α-AlF3(01-12) at its fivefold site, top Al atom (originally bonded to 5 F) carrying 1 en (en = ethylenediamine), 1.92 nm² cell / r2SCAN+rVV10 / Bader charge of the Al atom: 2.64 e / total ligand charge from Bader analysis: 0.13 e / Δz(Al), outward positive: 0.21 Å / smallest bond length linking the aluminum atom to the surface: 1.76 Å / number of surface bonds retained by the Al atom: 5
fluorinated α-Al$_2$O$_3$(0001) with 10.2 F/nm², top Al atom (originally bonded to 3 F and 3 O) carrying 2 Cl (the surface has 2 F fewer), in a rebuilt form of the surface, 1.37 nm² cell / r2SCAN+rVV10 (remark: a state may be metastable; the starting site has a lower form; the surface has many rebuilt forms, and lower ones may exist) / Bader charge of the Al atom: 2.58 e / total ligand charge from Bader analysis: -1.62 e / Δz(Al), outward positive: -0.09 Å / smallest bond length linking the aluminum atom to the surface: 1.74 Å / number of surface bonds retained by the Al atom: 4